RPBE ΔSCF on r2SCAN+rVV10 geometries predicts that a surface Mo atom (bonded to 10 Mo, and to N of the adsorbate; 0.1 Å above the adsorbate-free surface's top heavy atom; one of 2 alike) beside intact adsorbed N2H4 on clean Mo(110) (at a coverage of 0.89/nm²) has a Mo 3d5/2 BE (vs. EF, one-point calibration to experiment) of 227.76 eV and a Mo 3d5/2 relative binding energy (substrate line set to zero) of -0.14 eV.